We ran HISS on PtAgO$_2$ (platinum silver oxide) (No. 12) and found that its calculated widest gap near the Fermi level is 2.034 eV and its calculated gap between filled and empty levels is 2.034 eV.
We ran r2SCAN meta-GGA on Mg substituting for Zn in La2Rh3ZnP4 (P-4m2) (1 in 4) and found that its substitution energy is -0.58 eV.
When the (11-20) surface of LaPdGaAl (R3m) (4.2 Å film) is calculated with MGGAC, the density of states within about 0.2 eV of the Fermi level is 1.138 states/eV per atom.
We ran DFT (PBEsol) on a (10-10) film of AuBi (about 12 Å thick, with Pb for the outermost Bi) and found that its work function is 3.85 eV.